Simulation summary

At the r2SCAN level, a fluorine-for-carbon substitution in zinc-blende SiC (net spin 0 μB at charge +3 and 1 μB at charge +2) shows a mass-weighted atomic displacement between the relaxed +3 and +2 charge states of 0.52 amu^½ Å and a maximum displacement of any atom between the q = +3 and q = +2 geometries of 0.10 Å.